| Formula | Space group | System | Functional | Remark | Result | experiment |
|---|---|---|---|---|---|---|
| Al1 La2 O6 Sc1 | No. 14 | Al_Sc defect, under the most favorable growth conditions for the defect | r2SCAN with HSE06 band edges | - | defect formation energy E^f for a mid-gap Fermi level 0.31 eV | - |
| Cd4 Mg1 Se5 | No. 160 | - | r2SCAN + spin-orbit coupling | - | intrinsic electrical conductivity in the a direction divided by the relaxation time at 600 K 2.9e-05 ×10¹⁸ per Ω m s; ratio of c-axis electrical conductivity to relaxation time at 600 K without doping 2.3e-05 ×10¹⁸ per Ω m s | - |
| Ge2 N1 Sc2 V2 | No. 139 | - | r2SCAN + spin-orbit coupling | - | magneto-crystalline anisotropy energy density K_MCA 0.24 MJ/m³; magnetocrystalline anisotropy energy 0.083 meV per magnetic atom | - |
| Be17 Os3 | No. 204 | - | r2SCAN | - | EFG tensor eigenvalue Vzz for Os -15.7 ×10²¹ V/m²; ηQ(Os) 0.75; modulus of the osmium nuclear quadrupole coupling e²Qq/h 326 MHz; highest Os NQR frequency 178 MHz | - |
| Mg1 O6 Rh2 Ru1 | No. 146 | - | r2SCAN | - | O c-axis RMS displacement at 298 K 0.073 Å; rms thermal displacement of O atoms normal to the c axis at 298 K 0.066 Å | - |
| B2 C2 Mg1 | No. 64 | Al_Mg defect, crystallographic site 8d, x/a = 0.15, y/b = 0, z/c = 0 | HSE06 | - | (+/0) charge transition level above the VBM 1.84 eV | - |
| ilmenite-type ZnTiO3 | R-3 | N on O's site, in the growth that favours it most | r2SCAN with HSE06 band edges | further charges may be stable | defect formation energy at the valence band maximum (q = +2) -0.54 eV | - |
| SbAsTe3 | C2/m | holes | r2SCAN + spin-orbit coupling | The undoped crystal's own electrons and holes change the coefficient by 10 μV/K or more up to 10¹⁸ per cm³ at 300 K, up to 10¹⁹ at 600 K and up to 10²⁰ at 900 K, and the second set's often at heavier doping and lower temperature too. Those values, of which some even have their sign reversed, hang on the gap, and on giving electrons and holes the same relaxation time. r2SCAN usually makes a gap too narrow. HSE06 gives these bands a gap of 0.35 eV | thermopower at 900 K for a doping level of 1e+19 cm⁻³ -26 μV K⁻¹ | - |
| AlVO4 | P-1 | Mo on V's site, site 2i at 0.48 0.2 0.38, in the growth that favours it most | r2SCAN with HSE06 band edges | further charges may be stable | defect formation energy E^f for a mid-gap Fermi level -0.19 eV | - |
| hexagonal perovskite BaNiO₃ | - | Y_Ba defect, under the most favorable growth conditions for the defect | r2SCAN with HSE06 band edges | further charges may be stable | defect formation energy at the valence band maximum (q = +1) -0.18 eV; defect formation energy at the valence band maximum (q = 0) 2.13 eV | - |
| wurtzite-derived Mg₂SbN₃ | - | Mg_Sb defect | r2SCAN with HSE06 band edges | - | number of unpaired electrons (q = -2) 1 | - |
| Cr2 Fe1 O4 | No. 141 | - | r2SCAN | - | asymptotic Curie temperature -323 K | Cr2 Fe1 O4 (spinel, Fd-3m): Curie-Weiss temperature -400 K |
| Zr5Co6Zn | Immm | - | r2SCAN + spin-orbit coupling | - | magneto-crystalline anisotropy energy density K_MCA 0.022 MJ/m³; magnetocrystalline anisotropy energy 0.0043 meV per magnetic atom | - |
| Cu3 Fe4 O12 Sm1 | No. 204 | absolute temperature 600 K | r2SCAN+U | - | κL 3.9 W/m·K; phonon thermal conductivity for a grain size of 100 nm 2.9 W/m·K; phononic thermal diffusivity 1.0 mm²/s | - |
| Er/AlN(000-1) Schottky contact | - | - | r2SCAN | - | interface energy 0.05 J m⁻² | - |
| Au1 Cs1 P1 | No. 64 | - | r2SCAN+rVV10 | - | modulus of the gold nuclear quadrupole coupling e²Qq/h 940 MHz; highest Au NQR frequency 475 MHz | - |
| Co1 Ir1 Ni1 V1 | No. 47 | - | r2SCAN | - | ηQ(Co) 0.50 | - |
| BaBiPtO6 | P312 | - | HSE06 | - | magnitude of the largest Pt magnetic moment within atomic spheres 0.40 μB; magnitude of the largest O magnetic moment within atomic spheres 0.21 μB | - |
| Ga3 In1 N4 | No. 156 | Mg_Ga defect, 1b site at (1/3, 2/3, 0.26), chemical potentials set by the host's decomposition phases | r2SCAN with HSE06 band edges | - | defect formation energy E^f for a mid-gap Fermi level 0.57 eV | - |
| Ba1 La1 Mn1 Se4 | No. 63 | - | r2SCAN + spin-orbit coupling | - | magneto-crystalline anisotropy energy density K_MCA 0.035 MJ/m³; magnetocrystalline anisotropy energy 0.041 meV per magnetic atom | - |
| Au1 In4 Ir1 Y2 | No. 38 | - | r2SCAN | - | EFG tensor eigenvalue Vzz for Ir 12.3 ×10²¹ V/m²; ηQ(Ir) 0.00; modulus of the iridium nuclear quadrupole coupling e²Qq/h 243 MHz; highest Ir NQR frequency 121 MHz; EFG tensor eigenvalue Vzz for Au 13.7 ×10²¹ V/m²; ηQ(Au) 0.54 | - |
| Co2 Pd2 Pt5 | No. 2 | - | r2SCAN + spin-orbit coupling | - | magneto-crystalline anisotropy energy density K_MCA 7.15 MJ/m³; magnetocrystalline anisotropy energy 2.9 meV per magnetic atom; anisotropy field Ba 29 T; magnetic hardness parameter √(K/(μ₀M_s²)) 4.92; BH_max limit 74 kJ/m³ | - |
| inverse spinel Mg₂SnO₄ | No. 74 | holes | HSE06 + spin-orbit coupling | - | maximum PF/τ at 300 K 39 ×10¹⁰ W/(m K² s); maximum PF/τ at 600 K 50 ×10¹⁰ W/(m K² s); maximum PF/τ at 900 K 52 ×10¹⁰ W/(m K² s) | - |
| C1 Co2 Ni1 Sc1 | No. 123 | - | r2SCAN + spin-orbit coupling | - | magneto-crystalline anisotropy energy density K_MCA -0.53 MJ/m³; magnetocrystalline anisotropy energy -0.094 meV per magnetic atom | - |